Simulation summary

In$_4$Ag$_3$Ba [P4/mmm], neutral vacancy on the indium sublattice, 32-atom simulation cell by LDA -> density of states within about 0.4 eV of the Fermi level 0.452 states/eV per atom
Nb5Te4 [I4/m], Mo substituting for Nb (12-fold site), 1 in 15 by r2SCAN (remark: doubtful: the cells may differ in a second way, such as a distortion that only some of them made, so their differences needn't come from the stated change) -> density of states within about 0.4 eV of the Fermi level 0.412 states/eV per atom
Ni$_5$Pt$_2$Mn [Pmmm], neutral platinum-on-manganese antisite, 32-atom simulation cell by r2SCAN -> density of states within about 0.4 eV of the Fermi level 0.953 states/eV per atom, spin polarisation near the Fermi level -60.36 %, net spin moment of the cell 30.98 μB, largest spin moment on one atom 3.900 μB
CdGeAsP [P1] by PBEsol -> density of states within about 0.4 eV of the Fermi level 0.280 states/eV per atom, energy of mixing from CdGeP2 and CdGeAs2 in the Cm structure 3.950 meV/atom
ordered Ta$_{0.5}$Nb$_{0.5}$W [F$\bar{4}$3m], titanium replacing niobium, on 1 of 8 sublattice sites by r2SCAN+SOC -> density of states within about 0.4 eV of the Fermi level 0.741 states/eV per atom
Ag$_3$Pt$_2$La [P6/mmm], neutral vacancy on the lanthanum sublattice, 36-atom simulation cell by PBEsol -> density of states within about 0.4 eV of the Fermi level 0.342 states/eV per atom
GaCu$_4$Y [Cmmm] by BLYP -> density of states within about 0.4 eV of the Fermi level 0.470 states/eV per atom
Ga$_2$Sr$_3$GeSi [C2], zinc replacing germanium, on 1 of 5 sublattice sites by r2SCAN -> density of states within about 0.4 eV of the Fermi level 0.316 states/eV per atom
AuPd$_3$Ca$_2$Si$_4$ [P$\bar{4}$m2] by r2SCAN -> density of states within about 0.4 eV of the Fermi level 0.443 states/eV per atom
Sn$_3$Ge$_2$Si$_7$ [Cm], neutral vacancy on the silicon sublattice (site 3 of 7), 36-atom simulation cell by PBEsol -> density of states within about 0.4 eV of the Fermi level 0.132 states/eV per atom
Sc3Ag4Ge2 [P31m], neutral Ag interstitial, 27-atom cell by r2SCAN+rVV10 -> density of states within about 0.4 eV of the Fermi level 0.383 states/eV per atom
CuTa$_3$ [Pm$\bar{3}$n], niobium replacing tantalum, on 1 of 24 sublattice sites by PBEsol -> density of states within about 0.4 eV of the Fermi level 1.118 states/eV per atom
IrZrAs [P31m], neutral vacancy on the arsenic sublattice (next to 3 Ir and 6 Zr), 27-atom simulation cell by HSE06 -> density of states within about 0.4 eV of the Fermi level 0.404 states/eV per atom
bcc Fe [Im$\bar{3}$m], tantalum on a lattice site, on 1 of 32 sublattice sites by OFR2 -> density of states within about 0.4 eV of the Fermi level 0.976 states/eV per atom, spin polarisation near the Fermi level 5.01 %, net spin moment of the cell 69.98 μB, largest spin moment on one atom 2.475 μB
ZrHfCS [P$\bar{6}$m2], fluorine replacing sulfur (next to 6 Hf), on 1 of 8 sublattice sites by r2SCAN+D3(BJ) -> density of states within about 0.4 eV of the Fermi level 0.270 states/eV per atom
Ir$_2$Ba [P4$_3$32] by vdW-DF3-opt1 -> density of states within about 0.4 eV of the Fermi level 0.625 states/eV per atom